Computed values

Task: estimate the RPBE//r²SCAN+rVV10 result for the reaction GeCl2(g) + Cl* → GeCl3* (insertion in a surface bond) at a surface Si atom on Cl-terminated Si(111) (computational cell spanning 1.15 nm^2) (remark: not checked against measurements).
Answer: energy barrier relative to the adsorbed reactants 2.12 eV, E$_{TS}$ relative to the separated reactants 2.26 eV, ΔE‡_rev 0.80 eV and overall barrier E$_b$ (biggest climb from any state to a downstream state in the energy diagram) 2.26 eV

Q: What does r²SCAN+rVV10 give for the reaction O-H* + SiH3(NiPr2) → O-SiH2(NiPr2)* + H2 (SiH3(NiPr2) = (diisopropylamino)silane) on amorphous SiO$_2$ with 4.1 OH/nm² (1.45 nm² periodic slab model) (remark: this method missed its lab check on barriers; one patch of a glass that a learned potential made; the adsorbed and transition states count from slightly different forms of the surface; the slab has a lower form)?
A: The activation energy from the adsorbed state is 1.60 eV.